formula & case & method & remark & result \\
\hline
gas-phase reaction Zr(NHMe)4 → Zr(NHMe)3 + NHMe & - & a collision-limit estimate on CCSD(T)//PBE0-D3(BJ) & not checked against measurements & upper limit of log10 k∞ (k∞ in s⁻¹) at 200 °C -23.3; upper limit of log10 k∞ (k∞ in s⁻¹) at 300 °C -15.9; upper limit of log10 k∞ (k∞ in s⁻¹) at 400 °C -10.7 \\
gas-phase reaction Cu(nacnac)(SMe2) → Cu(nacnac) + Me2S & nacnac: N,N'-dimethyl-2,4-pentanediiminato & a collision-limit estimate on CCSD(T)//PBE0-D3(BJ) & not checked against measurements & upper limit of log10 k∞ (k∞ in s⁻¹) at 200 °C 8.0; upper limit of log10 k∞ (k∞ in s⁻¹) at 300 °C 9.8; upper limit of log10 k∞ (k∞ in s⁻¹) at 400 °C 11.0 \\
the gas-phase reaction TiCl4 → TiCl3 + Cl & - & a collision-limit estimate on r2SCAN-D4//PBE0-D3(BJ) & not checked against measurements & upper limit of log10 k∞ (k∞ in s⁻¹) at 200 °C -27.1; upper limit of log10 k∞ (k∞ in s⁻¹) at 300 °C -19.4; upper limit of log10 k∞ (k∞ in s⁻¹) at 400 °C -13.9 \\
gas-phase reaction Fe(triaz)2 → Fe(triaz) + triaz & triaz: 1,3-diisopropyltriazenido & a collision-limit estimate on ωB97M(2)//PBE0-D3(BJ) & not checked against measurements; a ground state's spin is unsure & upper limit of log10 k∞ (k∞ in s⁻¹) at 200 °C -26.0; upper limit of log10 k∞ (k∞ in s⁻¹) at 300 °C -18.0; upper limit of log10 k∞ (k∞ in s⁻¹) at 400 °C -12.3 \\
gas-phase reaction AlMe(OMe)2 → AlMe(OMe) + OMe & - & a collision-limit estimate on r2SCAN-D4//PBE0-D3(BJ) & not checked against measurements & upper limit of log10 k∞ (k∞ in s⁻¹) at 200 °C -30.9; upper limit of log10 k∞ (k∞ in s⁻¹) at 300 °C -22.2; upper limit of log10 k∞ (k∞ in s⁻¹) at 400 °C -16.1 \\
the gas-phase reaction TiCl4(NH2Me) → TiCl4 + MeNH2 & - & a collision-limit estimate on CCSD(T)//PBE0-D3(BJ) & not checked against measurements & upper limit of log10 k∞ (k∞ in s⁻¹) at 200 °C 8.9; upper limit of log10 k∞ (k∞ in s⁻¹) at 300 °C 10.4; upper limit of log10 k∞ (k∞ in s⁻¹) at 400 °C 11.5 \\
gas-phase reaction BiH2(NEt2) → BiH2 + NEt2 & - & a collision-limit estimate on ωB97M(2)//PBE0-D3(BJ) & not checked against measurements & upper limit of log10 k∞ (k∞ in s⁻¹) at 200 °C 0.4; upper limit of log10 k∞ (k∞ in s⁻¹) at 300 °C 3.5; upper limit of log10 k∞ (k∞ in s⁻¹) at 400 °C 5.7 \\
gas-phase reaction Rh(MeCp)(C2H4)2 → Rh(C2H4)2 + MeCp & - & a collision-limit estimate on PBE0-D3(BJ) & not checked against measurements & upper limit of log10 k∞ (k∞ in s⁻¹) at 200 °C -15.0; upper limit of log10 k∞ (k∞ in s⁻¹) at 300 °C -8.8; upper limit of log10 k∞ (k∞ in s⁻¹) at 400 °C -4.5 \\
the gas-phase reaction TiCl4(OH2) → TiCl4 + H2O & - & a collision-limit estimate on PBE0-D3(BJ) & not checked against measurements; at the collision or kT/h limit & upper limit of log10 k∞ (k∞ in s⁻¹) at 200 °C 13.0 \\
gas-phase reaction GaCl2(OCH2CF3) → GaCl2 + OCH2CF3 & - & a collision-limit estimate on r2SCAN-D4//PBE0-D3(BJ) & not checked against measurements & upper limit of log10 k∞ (k∞ in s⁻¹) at 200 °C -18.3; upper limit of log10 k∞ (k∞ in s⁻¹) at 300 °C -11.6; upper limit of log10 k∞ (k∞ in s⁻¹) at 400 °C -6.9 \\
the gas-phase reaction Nb(iBu)F4 → NbF4 + iBu & - & a collision-limit estimate on CCSD(T)//PBE0-D3(BJ) & not checked against measurements & upper limit of log10 k∞ (k∞ in s⁻¹) at 200 °C -5.6; upper limit of log10 k∞ (k∞ in s⁻¹) at 300 °C -1.1; upper limit of log10 k∞ (k∞ in s⁻¹) at 400 °C 2.0 \\
gas-phase reaction SnH2(OH2) → SnH2 + H2O & - & a collision-limit estimate on r2SCAN-D4//PBE0-D3(BJ) & not checked against measurements & upper limit of log10 k∞ (k∞ in s⁻¹) at 200 °C 9.8; upper limit of log10 k∞ (k∞ in s⁻¹) at 300 °C 10.8; upper limit of log10 k∞ (k∞ in s⁻¹) at 400 °C 11.5 \\
gas-phase reaction GaH2(vinyl) → GaH2 + vinyl & - & a collision-limit estimate on r2SCAN-D4//PBE0-D3(BJ) & not checked against measurements & upper limit of log10 k∞ (k∞ in s⁻¹) at 200 °C -18.0; upper limit of log10 k∞ (k∞ in s⁻¹) at 300 °C -11.7; upper limit of log10 k∞ (k∞ in s⁻¹) at 400 °C -7.3 \\
gas-phase reaction SnCl2(NMe2)2 → SnCl(NMe2)2 + Cl & - & a collision-limit estimate on PBE0-D3(BJ) & not checked against measurements & upper limit of log10 k∞ (k∞ in s⁻¹) at 200 °C -20.4; upper limit of log10 k∞ (k∞ in s⁻¹) at 300 °C -13.7; upper limit of log10 k∞ (k∞ in s⁻¹) at 400 °C -9.0 \\
gas-phase reaction SnH2(CO) → SnH2 + CO & - & a collision-limit estimate on ωB97M-V//PBE0-D3(BJ) & not checked against measurements & upper limit of log10 k∞ (k∞ in s⁻¹) at 200 °C 12.0; upper limit of log10 k∞ (k∞ in s⁻¹) at 300 °C 12.7; upper limit of log10 k∞ (k∞ in s⁻¹) at 400 °C 13.1 \\
the gas-phase reaction NbPhF4 → NbF4 + Ph & - & a collision-limit estimate on ωB97M-V//PBE0-D3(BJ) & not checked against measurements & upper limit of log10 k∞ (k∞ in s⁻¹) at 200 °C -10.1; upper limit of log10 k∞ (k∞ in s⁻¹) at 300 °C -4.9; upper limit of log10 k∞ (k∞ in s⁻¹) at 400 °C -1.3 \\